First-principles data

CrNbO3 [R-3, rhombohedral]
functional: WC
electronic DOS in a window of about ±0.2 eV centered on the Fermi energy: 0.445 states/eV per atom
spin polarisation in the vicinity of the Fermi level: 13.08 %
largest atomic spin magnetic moment: 2.103 Bohr magnetons

Y2Pd2In [P4/mbm, tetragonal], on the lattice of Np2Pd2In
functional: r2SCAN+SOC
electronic DOS in a window of about ±0.2 eV centered on the Fermi energy: 0.584 states/eV per atom

Mn4RuGe [Cmmm, orthorhombic]
functional: r²SCAN
electronic DOS in a window of about ±0.2 eV centered on the Fermi energy: 0.726 states/eV per atom
spin polarisation in the vicinity of the Fermi level: 19.70 %
largest atomic spin magnetic moment: 2.779 Bohr magnetons

TiTaMo4 [Cmmm, orthorhombic]
functional: HSE
electronic DOS in a window of about ±0.2 eV centered on the Fermi energy: 0.448 states/eV per atom

Ge3SSe3Te2 [P3m1, trigonal], -3.6% biaxial strain in the (0001) plane
functional: DFT-LDA
electronic DOS in a window of about ±0.2 eV centered on the Fermi energy: 0.485 states/eV per atom

Mo3Nb7 [C2/m, monoclinic], on the lattice of Ta3Nb7
functional: GGA-PBEsol
electronic DOS in a window of about ±0.2 eV centered on the Fermi energy: 0.982 states/eV per atom

HfRhAgSn [F-43m]
functional: HSE
electronic DOS in a window of about ±0.2 eV centered on the Fermi energy: 0.140 states/eV per atom
elastic stiffness coefficient c11: 151.7 GPa
elastic stiffness coefficient c12: 160.0 GPa
elastic stiffness coefficient c44: 65.35 GPa

KYNb2O6 [I-42m, tetragonal]
functional: LAK
electronic DOS in a window of about ±0.2 eV centered on the Fermi energy: 0.411 states/eV per atom

Cu2AgSn6 [C2/m, monoclinic]
functional: r²SCAN
electronic DOS in a window of about ±0.2 eV centered on the Fermi energy: 0.371 states/eV per atom

CaYPd4Si2P2 [P4mm, tetragonal]
functional: HSE12
electronic DOS in a window of about ±0.2 eV centered on the Fermi energy: 0.259 states/eV per atom

Ti2CoPd2Si4 [P-3m1], +1.6% uniaxial strain along [11-20]
functional: r²SCAN
electronic DOS in a window of about ±0.2 eV centered on the Fermi energy: 0.594 states/eV per atom
E_strained − E_unstrained: 1.709 meV per atom
σ (uniaxial, tension positive): 2.110 GPa

Fe3Co3Cu4 [P3m1, trigonal]
functional: r2SCAN+rVV10
electronic DOS in a window of about ±0.2 eV centered on the Fermi energy: 0.696 states/eV per atom
spin polarisation in the vicinity of the Fermi level: -59.20 %
largest atomic spin magnetic moment: 2.849 Bohr magnetons